PdIrMg$_{4}$Si$_{2}$ (P$\bar{6}$m2), Mössbauer hyperfine parameters of 193Ir
functional: r²SCAN
quadrupole splitting ΔE$_{Q}$ of Ir: 1.50 mm/s
electric field gradient (EFG) V$_{zz}$ at iridium nuclei: 9.74 ×10²¹ V/m²
EFG asymmetry (Ir): 0.00

YbAu3Ga7 (R-3c), 197Au Mössbauer spectrum
functional: r²SCAN
quadrupole splitting ΔE$_{Q}$ of Au: -0.83 mm/s
electric field gradient (EFG) V$_{zz}$ at gold nuclei: -7.82 ×10²¹ V/m²
EFG asymmetry (Au): 0.19

Ga$_{5}$FeLa$_{3}$ (P$\bar{6}$2m)
functional: r²SCAN
average volume of lanthanum atoms by Bader partitioning: 23.1 Å^3
average volume of iron atoms by Bader partitioning: 18.0 Å^3
average volume of gallium atoms by Bader partitioning: 23.0 Å^3

SnGaAg$_{2}$Sr (I4mm)
functional: r²SCAN
remark: metallic, and in good metals electrons carry most of the heat
bulk modulus divided by modulus of rigidity: 3.10
v$_{l}$: 3.52 km/s
sound velocity v$_{T}$ (shear mode): 1.67 km/s
mean sound speed: 1.88 km/s
Debye characteristic temperature: 195 K
κ$_{ph}$,min: 0.46 W m⁻¹ K⁻¹

FeSi$_{4}$P$_{4}$ (P1)
functional: r²SCAN
rms vibrational amplitude of iron along a single axis at T = 0 K: 0.035 Å
rms vibrational amplitude of silicon along a single axis at T = 0 K: 0.046 Å
rms vibrational amplitude of phosphorus along a single axis at T = 0 K: 0.044 Å

RuNi$_{4}$Zr (F$\bar{4}$3m)
functional: r²SCAN
spin wave stiffness D: 423 meV Å²
exchange stiffness: 6.0 pJ/m

GeBi2Te4 on Cu2WS4
functional: HSE06 with a spin-orbit shift
calculated bandgap of Cu$_{2}$WS$_{4}$: 2.485 eV
calculated bandgap of GeBi$_{2}$Te$_{4}$: 0.532 eV

Hf$_{2}$Ba$_{3}$O$_{7}$ (I4/mmm), Ba self-interstitial, in the growth that favours it most
functional: r2SCAN with HSE06 band edges
midgap formation energy: 1.54 eV

hexagonal antiperovskite Ba$_{3}$SbN, Cr replacing Ba, in the growth that favours it most
functional: r2SCAN+rVV10 with HSE06 band edges
remark: further charges may be stable
E$_{form}$ at the VBM (q = +4): 1.56 eV
E$_{form}$ at the VBM (q = +3): 0.95 eV
E$_{form}$ at the VBM (q = +2): 0.70 eV
E$_{form}$ at the VBM (q = +1): 1.21 eV
E$_{form}$ at the VBM (q = 0): 1.99 eV

hexagonal GeSb2Te4 (R-3m)
functional: r2SCAN+rVV10
electric field gradient (EFG) V$_{zz}$ at antimony nuclei: 0.48 ×10²¹ V/m²
EFG asymmetry (Sb): 0.00

TiAl3-type Pd$_{3}$V
functional: r²SCAN
rms vibrational amplitude of vanadium along a single axis at T = 298 K: 0.077 Å
rms vibrational amplitude of palladium along a single axis at T = 298 K: 0.078 Å

RhBa$_{6}$P (R$\bar{3}$)
functional: r²SCAN
resistivity × MFP, worst axis: 114 ×10⁻¹⁶ Ω m²

RbVF$_{4}$·2H$_{2}$O (C2/c), at 300 K
functional: r2SCAN+U
median mean free path Λ of thermal energy carriers: 1.8 nm
median relaxation time of heat-carrying phonons: 1.6 ps

MoVFeO$_{7}$ (P$\bar{1}$), at 300 K
functional: r2SCAN+U
a-axis κ$_{ph}$ within one 100 nm crystallite: 2.3 W m⁻¹ K⁻¹
lattice thermal conductivity along the b axis within a single 100 nm grain: 1.3 W m⁻¹ K⁻¹
phonon thermal conductivity in the c direction inside one 100 nm grain: 1.8 W m⁻¹ K⁻¹

PdCo$_{2}$Na$_{3}$O$_{6}$ (C2)
functional: r2SCAN+U
electron m* at 12° relative to [101]: 2.7 m_e
electron effective mass along [010]: 2.8 m_e
electron m* at 15° relative to [10$\bar{1}$]: 4.8 m_e

GaPO$_{4}$ (C222$_{1}$), at 300 K
functional: r²SCAN
four-phonon scattering as a percentage of all scattering of heat-carrying phonons: 10
wave-like tunneling share of κ$_{L}$ in percent: 4